First-principles data

tetragonal BaNi2As2 in No. 139, (100) face, 8.2 Å slab by DFT (PBEsol) => mean nearest-neighbour distance 2.491 Å, film thickness (nucleus to nucleus) 6.402 Å, shortest interatomic distance d_min 2.259 Å
VCoSi in Pnma, (100) surface, 5.9 Å film by DFT (PBEsol) => mean nearest-neighbour distance 2.288 Å, film thickness (nucleus to nucleus) 5.662 Å, shortest interatomic distance d_min 2.213 Å
PtSn4 in Ccce, (001) surface, 6.4 Å film by DFT (PBEsol) => mean nearest-neighbour distance 2.644 Å, film thickness (nucleus to nucleus) 5.055 Å, shortest interatomic distance d_min 2.618 Å
indium monosulfide (InS) in No. 194, 2D slab, number of layers: 4 by PBE+D3(BJ) => mean nearest-neighbour distance 2.529 Å, distance between the outermost atomic planes 29.38 Å, mean interlayer distance 8.070 Å
MgCdSe2 in No. 122, (110) face, 12.7 Å slab by DFT (PBEsol) => mean nearest-neighbour distance 2.556 Å, film thickness (nucleus to nucleus) 11.09 Å, shortest interatomic distance d_min 2.507 Å
MnP-type nickel monosilicide in No. 62, (100) face, 7.7 Å slab by DFT (PBEsol) => mean nearest-neighbour distance 2.262 Å, film thickness (nucleus to nucleus) 6.753 Å, shortest interatomic distance d_min 2.227 Å
FeB-type hafnium monosilicide in No. 62, (100) face, 10.3 Å slab by DFT (PBE) => mean nearest-neighbour distance 2.562 Å, film thickness (nucleus to nucleus) 8.695 Å, shortest interatomic distance d_min 2.442 Å
sodium yttrium chloride (Na3YCl6) in No. 148, (11-20) face, 10.5 Å slab by DFT (PBEsol) => mean nearest-neighbour distance 2.615 Å, film thickness (nucleus to nucleus) 9.696 Å, shortest interatomic distance d_min 2.513 Å
W2Mo in No. 12, (100) face, 9.5 Å slab by DFT (PBE) => mean nearest-neighbour distance 2.670 Å, film thickness (nucleus to nucleus) 7.662 Å, shortest interatomic distance d_min 2.648 Å
β-SbO2 in C2/c, (001) surface, 6.5 Å film by DFT (PBEsol) => mean nearest-neighbour distance 1.955 Å, film thickness (nucleus to nucleus) 6.471 Å, shortest interatomic distance d_min 1.931 Å
zinc silicon phosphide (ZnSiP2) in No. 156, (11-20) face, 3.7 Å slab by DFT (PBEsol) => mean nearest-neighbour distance 2.190 Å, film thickness (nucleus to nucleus) 2.678 Å, shortest interatomic distance d_min 2.150 Å
wurtzite cadmium sulphide, (11-20) face, 8.4 Å slab by DFT (PBE) => mean nearest-neighbour distance 2.505 Å, film thickness (nucleus to nucleus) 6.603 Å, shortest interatomic distance d_min 2.476 Å
HfTi2N3 in No. 71, (001) face, 18.5 Å slab by DFT (PBE) => mean nearest-neighbour distance 2.130 Å, film thickness (nucleus to nucleus) 16.91 Å, shortest interatomic distance d_min 2.027 Å
Ga8Te3SeS4, 2D slab by DFT (r2SCAN) => mean nearest-neighbour distance 2.450 Å, distance between the outermost atomic planes 4.796 Å, a-axis lattice constant 7.613 Å, average distance from Se to its 3 nearest neighbors 2.441 Å, average distance from Te to its 3 nearest neighbors 2.607 Å
SnGeO4 in No. 65, (010) face, 9.8 Å slab by DFT (PBEsol) => mean nearest-neighbour distance 1.935 Å, film thickness (nucleus to nucleus) 9.031 Å, shortest interatomic distance d_min 1.849 Å
Pt3NiSi4 in No. 11, (010) face, 8.8 Å slab by DFT (r2SCAN) => mean nearest-neighbour distance 2.328 Å, film thickness (nucleus to nucleus) 7.149 Å, shortest interatomic distance d_min 2.210 Å